DFT results

diamond cubic Si, substitutional Cr atom, charge -1, spin 3/2, about C3v symmetry, nucleus: Si with 3 Si at 2.32 to 2.36 Å and 1 Cr at 2.43 Å, 2.43 Å from the atom with the most spin, mean of 3 alike by DD-PBE0 on HSE06 geometries (remark: the isotropic part lacks core polarization) → isotropic ²⁹Si hyperfine parameter A_iso 51.8 MHz, axial component b of the ²⁹Si hyperfine tensor (A∥ = a + 2b) 4.01 MHz